r2SCAN+rVV10 with independent particles and G0W0's gap gives TaNbTe2I2 (space group Cm) (gap: G0W0, wavelength: 1064, thickness: 500) (remark: on G0W0's gap) a maximum theoretical power conversion efficiency (PCE) of a solar absorber layer 500 nm thick of 26.6 %.